Q: What does r2SCAN+rVV10 give for Ba$_{2}$MnAu$_{3}$Sb$_{4}$ (P-4m2)?
A: The mean net atomic charge of Ba from Bader analysis is 1.33 e, the mean net atomic charge of Mn from Bader analysis is 0.67 e, the mean net atomic charge of Au from Bader analysis is -0.78 e and the mean net atomic charge of Sb from Bader analysis is -0.25 e.

Q: What does r2SCAN+U give for cerium pentaphosphate (Pmna)?
A: The mean net atomic charge of Ce from Bader analysis is 2.41 e, the mean net atomic charge of P from Bader analysis is 3.88 e and the mean net atomic charge of O from Bader analysis is -1.56 e.

Q: What does r²SCAN give for CoPdAu (P4/nmm)?
A: The mean net atomic charge of Co from Bader analysis is 0.27 e, the mean net atomic charge of Pd from Bader analysis is -0.20 e and the mean net atomic charge of Au from Bader analysis is -0.07 e.

Task: estimate the r²SCAN result for YZrFe$_{4}$ (F-43m).
Answer: mean net atomic charge of Y from Bader analysis 1.43 e, mean net atomic charge of Zr from Bader analysis 1.21 e and mean net atomic charge of Fe from Bader analysis -0.66 e

Q: What does r²SCAN give for Cu$_{3}$Zn$_{3}$Ga (Cmmm)?
A: The mean net atomic charge of Cu from Bader analysis is -0.20 e, the mean net atomic charge of Zn from Bader analysis is 0.17 e and the mean net atomic charge of Ga from Bader analysis is 0.11 e.

Q: What does r²SCAN give for Zr2Ni2Cu2GaAl (P-4m2)?
A: The mean net atomic charge of Zr from Bader analysis is 1.50 e, the mean net atomic charge of Ni from Bader analysis is -1.15 e, the mean net atomic charge of Cu from Bader analysis is -0.79 e, the mean net atomic charge of Ga from Bader analysis is -0.18 e and the mean net atomic charge of Al from Bader analysis is 1.06 e.

Task: estimate the r2SCAN+rVV10 result for SrTb$_{2}$Se$_{4}$ (Pnma).
Answer: mean net atomic charge of Sr from Bader analysis 1.54 e, mean net atomic charge of Tb from Bader analysis 1.89 e and mean net atomic charge of Se from Bader analysis -1.33 e

Q: What does r2SCAN+rVV10 give for C$_{5}$H$_{7}$N$_{3}$O$_{4}$ (P-1)?
A: The mean net atomic charge of C from Bader analysis is 0.61 e, the mean net atomic charge of H from Bader analysis is 0.25 e, the mean net atomic charge of O from Bader analysis is -0.87 e and the mean net atomic charge of N from Bader analysis is -0.45 e.